[rev-vdW-DF2//r2SCAN+rVV10] aniline adsorbed on α-cristobalite SiO2(101) with 4.9 Cl per nm², coverage 0.61 per nm², intact (remark: not checked against measurements): adsorbate binding energy E_b (more negative = stronger binding) = -0.38 eV